[r2SCAN+rVV10] bare monoclinic HfO2(001), N atom (bonded to H and 2 Si; donating an H bond to O) of intact adsorbed SiMe3(NHSiMe3), coverage 0.95 per nm² (remark: the surface is metastable, as it has a lower form; at best metastable, as a reacted form is lower; a bond of the surface opens): N-H bond distance = 1.03 Å, shortest N–Si bond = 1.72 Å, length of the longest nitrogen–silicon bond = 1.75 Å, H···O distance of the donated hydrogen bond = 1.87 Å, perpendicular height above the outermost heavy atom of the adsorbate-free substrate = 2.2 Å
[r2SCAN+rVV10] (111) face of TiN with NH filling all positions of the missing next nitrogen layer, N atom (in C6H18N3Ti; bonded to 2 H and Ti) of the adsorbed product of the step N-Ti(NEtMe)3* + NH3 → N-Ti(NH2)(NEtMe)2* + HNEtMe (earlier: Ti(NEtMe)4 binds at N-H and loses NEtMe as HNEtMe), surface coverage 1.08 nm⁻² (remark: an idealized termination; the product may have lower forms): N-H bond distance = 1.01 Å, N-Ti bond distance = 1.98 Å, perpendicular height above the outermost heavy atom of the adsorbate-free substrate = 2.5 Å